Relaxed structures from a DFT study of the gas-phase ligand exchange Ni(tmeda)Cl2 + SiH(CH3)3 → NiH(tmeda)Cl + SiCl(CH3)3; tmeda: tetramethylethylenediamine

They can include metastable forms and fragments. Learned potentials proposed many of the starting structures.

The reactants' complex (9 C, 2 Cl, 26 H, 2 N, 1 Ni and 1 Si atoms, triplet), relaxed in ωB97X-D3(BJ):
41
pbc="F F F"
Ni -0.268 -0.45 0.247
C 2.378 0.542 -0.621
H 2.798 -0.034 0.211
H 3.149 0.717 -1.392
H 2.039 1.504 -0.213
N 1.227 -0.172 -1.203
C 0.705 0.588 -2.352
H -0.198 0.099 -2.737
H 1.469 0.669 -3.147
H 0.426 1.596 -2.019
C 1.617 -1.538 -1.616
H 2.642 -1.54 -2.025
H 0.945 -1.851 -2.425
C 1.513 -2.509 -0.449
H 2.158 -2.176 0.377
H 1.849 -3.515 -0.762
N 0.131 -2.554 0.067
C 0.091 -3.26 1.358
H -0.931 -3.215 1.758
H 0.762 -2.766 2.07
H 0.381 -4.32 1.23
C -0.768 -3.248 -0.87
H -1.782 -3.255 -0.453
H -0.827 -2.718 -1.827
H -0.423 -4.286 -1.033
Cl -2.227 -0.422 -0.872
Cl 0.861 -0.202 2.203
C 0.043 3.517 1.861
H -0.48 4.281 2.46
H 0.706 4.039 1.153
H 0.664 2.91 2.538
Si -1.182 2.422 0.973
H -0.332 1.457 0.19
C -2.307 1.546 2.166
H -1.726 0.959 2.892
H -2.903 2.293 2.717
H -2.996 0.875 1.632
C -2.148 3.36 -0.321
H -2.8 4.114 0.15
H -2.778 2.661 -0.892
H -1.48 3.883 -1.024
